Crystal  Theory  Result
phosphorus jump along Si(IV)-O-Si(IV) linkage 5 (bond angle 117°) in model F of amorphous SiO₂ with a net charge of +1  hybrid DFT (HSE06)  formation energy relative to the equally charged host, with the atom's chemical potential taken in crystalline Si 1.99 eV
boron jump along the Si⁰-Si¹⁺-O linkage (entry 47, with a bond length of 2.34 Å for Si-Si and an angle of 145° for Si-O-Si) in model E of the Si(110)-SiO₂ interface with net charge +1  hybrid DFT (HSE06)  formation energy relative to the equally charged host, with the atom's chemical potential taken in crystalline Si 1.98 eV; net energy change on hopping -2.20 eV; migration energy barrier 0.22 eV